Computed values

Compound & Space group & Case & Method & Remark & Result \\
\hline
HfTiNb2O8 & I-42m & - & MACE-MPA-0 (machine-learned potential) & without LO-TO splitting & highest optical phonon frequency at Γ 674 cm⁻¹ \\
scandium gold zinc germanide Sc2AuZnGe2 & Pmm2 & - & vdW-DF & - & DOS near E_F (about ±0.2 eV) 0.528 states/eV per atom \\
KLaSn2O6 & P4/mmm & -1.5% uniaxial strain along [001] & DFT (PBEsol) & - & effective mass of electrons 0.21 m₀ \\
lithium oxide LiO & P4_2/mmc & - & DFT (PBEsol) & doubtful & avg. Fermi velocity v_F 2.895 10⁵ m/s \\